First-principles data

decomposition of adsorbed CCHCHCHC to adsorbed CHCHC and adsorbed CHC on the Ru(10-11) surface by harmonic transition-state theory on rev-vdW-DF2 (remark: this method missed its lab check on barriers) -> log10 of the forward rate constant in s⁻¹ (200 °C) 2.3, log10 of the forward rate constant in s⁻¹ (300 °C) 4.2, log10 of the forward rate constant in s⁻¹ (400 °C) 5.5, log10 of the backward rate constant in s⁻¹ (300 °C, per site at unit coverages) 3.1
α-aluminum(III) oxide, F_O-H_i associate, most stable configuration of each charge state by HSE06 (remark: the pair may not be bound; it may have changed its form; not checked against measurements) -> transition level above the valence band top at -2% biaxial strain in the (001) plane (+2/0) 4.868 eV, transition level above the valence band top at +2% biaxial strain in the (001) plane (+2/0) 4.639 eV